The S PKA in molybdenum(IV) sulfide (2H, PKA with 3 Mo neighbours, 150 atoms, T = 0 K, r2SCAN+rVV10 lattice, direction [-0.18 -0.82 1 0.12], 50° from the closest bond vector, passing 0.8 Å from the Mo atom 3.9 Å ahead, one run with E_PKA = 24.8 eV) was studied in r²SCAN molecular dynamics, where its distance of the primary knock-on atom (PKA) from its initial position at 441.32 fs equals 4.90 Å and its distance of the primary knock-on atom (PKA) from its initial position at 662.51 fs equals 3.78 Å.
Within RPBE//rev-vdW-DF2, the reaction MoCp(CO)2(NO)* → Mo(cyclo[CCHCHCHCH])(CO)2(NO)* + H* on Mo(321) precovered with 1.8 (Cp) per nm² (surface cell area 1.67 nm²) is found to have a transition-state level on the energy profile, with the gas-phase reactant as zero of -1.03 eV and a change in transition-state energy from the clean surface, with both energies relative to the gas of 0.87 eV.
the [Au(C2H8N2)(OH)] species in an aqueous medium (linear, singlet, ligand bound by 1 amine N; ligand, in any protonation state: ethylenediamine) was studied in B3LYP-D4/C-PCM with no outer waters, where its distance from the most positive H to its bonded O atom equals 0.969 Å, its zero-point energy equals 330.5 kJ mol⁻¹ and its coordination number of Au equals 2.
The etch step (*O)SiF3 + Cl(g) → *O• + SiClF3(g) (Cl• breaking the last Si-O back bond, from the Si side; once the site has reacted with 2 HF) on F-covered amorphous SiO2 (4.1 F atoms/nm²) (Si site, starting bonds (Å): F 1.56, F 1.57, F 1.57, O 1.60, cell 1.45 nm²) was studied in transition-state theory on HSE06-D3(BJ)//r²SCAN+rVV10 with a ωB97M-V cluster correction (remark: r2SCAN+rVV10 missed its lab check on barriers; one patch of a glass that a learned potential made; one site of one small amorphous model; semilocal DFT tends to lower or remove radicals' barriers; the products lie above the transition state; the surface is metastable, as it has a lower form), where its log10 of the surface reaction rate constant in s⁻¹ at 25 °C, from the adsorbed state equals -14.9 and its log10 of the surface reaction rate constant in s⁻¹ at 250 °C, from the adsorbed state equals -3.3.
An O atom (bonded to 1 In, 1 Ga and 1 Zn; 3.28 Å from the defect) at an O vacancy (charge +2; the missing O was bonded to 1 In, 1 Ga and 2 Zn; nearest metals Ga at 1.9 Å, Zn at 2.3 Å, Zn at 2.3 Å, In at 2.8 Å and Zn at 3.4 Å) in a-InGaZnO (In:Ga:Zn = 1:3:2) was studied in r²SCAN (remark: not checked against measurements; a learned potential made the glass; without the cell's charged background, about 0.2 eV higher per unit of positive charge; with the core hole its sign may differ), where its ΔE_B(O 1s, initial state) with respect to the pristine-film O average equals 0.22 eV and its initial-state ΔBE(O 1s) vs. the same atom without the defect equals 0.22 eV.
An In atom (bonded to 6 O at 2.08 to 2.46 Å) in a-InGaZnO (In:Ga:Zn = 3:2:1) (melt-quench model no. 4, without defects) was studied in r²SCAN with semicore states (remark: such values missed their lab check, which had only other elements; a learned potential made the glass), where its ¹¹⁵In quadrupolar coupling constant C_Q equals -309 MHz.
Within harmonic transition-state theory on r²SCAN+rVV10//rev-vdW-DF2, the step HCl* → Cl* + H* on the Si-terminated TaSi2(10-12) surface with a Cl precoverage of 9.2 nm⁻² (surface cell area 1.53 nm²) (remark: the same calculation in rev-vdW-DF2 missed its lab check on clean surfaces' barriers; the surface itself rearranges; the layer has a lower arrangement that the search missed; the layer rearranges into a higher form than its reference, and a lower one may exist; may include a further rebuilding of the surface; the layer is metastable) is found to have a 200 °C forward rate constant, log10(k/s⁻¹) of -1.3, a 300 °C forward rate constant, log10(k/s⁻¹) of 0.9 and a 400 °C forward rate constant, log10(k/s⁻¹) of 2.5.
Within HSE, diffusion of scandium-site indium via scandium vacancies in cubic scandium(III) oxide (path: the lowest for long-range travel, charge -3) (remark: not checked against measurements) is found to have an E_m of 2.50 eV.
Within B2GP-PLYP-D3(BJ)//ωB97X-D3(BJ), the gas-phase ion-pair formation e⁻ + Pt(C2Me2)(CO)2 → Pt(CO)2⁻ + MeC≡CMe⁺ + e⁻ (C2Me2: 2-butyne) (remark: not checked against measurements) is found to have a thermodynamic energy threshold E_thr at 0 K of 9.79 eV.
Ga on Al's site next to Y on Al's site in α-Al2O3 (R-3c) (charge +1, spin 1/2, about C1 symmetry, nucleus: Ga with 5 O at 1.84 to 2.10 Å, part of the defect, 2.44 Å from the atom with the most spin) was studied in HSE, where its nuclear quadrupole coupling constant (NQCC) of gallium-69 equals 26.2 MHz, its electric field gradient asymmetry parameter equals 0.59, its atomic spin population (Voronoi partitioning) equals -0.003 electrons, its PAW-sphere s spin population of the atom equals -0.003 electrons, its p-orbital spin population in the atom's PAW sphere equals -0.005 electrons and its N_d↑ − N_d↓ in the atom's PAW sphere equals 0.003 electrons.
Within r²SCAN+rVV10//rev-vdW-DF2, the elementary step Si3H8(ads) + I(ads) → SiH3SiH2SiH2(ads) + HI(ads) on tetragonal MoSi2(112) (Si termination) precovered with 5.6 I nm⁻² (surface cell area 1.24 nm²) (remark: not checked against measurements; the surface itself rearranges; the layer rearranges into a higher form than its reference, and a lower one may exist; the search may have missed a lower arrangement of the layer) is found to have a reaction energy with each species adsorbed separately of 0.57 eV.
Within r²SCAN+rVV10, orthorhombic antipolar ZrO2 (space group No. 61, Pbca) containing neodymium on 6.25% of its cation sites and charge-balancing oxygen vacancies on 1.56% of its O sites (epitaxial constraint: polar phase (001), biaxial strain +2%, orientation of lowest energy for this phase, 1 SQS, Zr30Nd2O63) is found to have an effective coordination number of Nd of 6.4, a mean bond length at Nd sites of 2.359 Å, an effective coordination number of Zr of 6.7, a mean bond length at Zr sites of 2.159 Å, an effective coordination number of O of 3.4 and a mean bond length at O sites of 2.163 Å.